Computed values

crystal & space group & method & ΔHf [eV/atom] \\
\hline
La4AsPSe2 & No. 10 & r²SCAN+rVV10 & -2.12 \\
V5Cr4Ni & P4/mmm & DFT-r2SCAN & -0.01 \\
YHfGe & No. 139 & DFT-r2SCAN & -0.72 \\
K3La2SmS6 & No. 12 & r²SCAN+rVV10 & -2.19 \\
Ba4PIBr2 & No. 10 & r²SCAN+rVV10 & -1.79 \\
C14H13BrF4N2O & No. 2 & r²SCAN+rVV10 & -0.34 \\
Y5Ag2Bi & No. 140 & DFT-r2SCAN & -0.44 \\
Na2AgPdCl6 & P1 & DFT-r2SCAN & -1.21 \\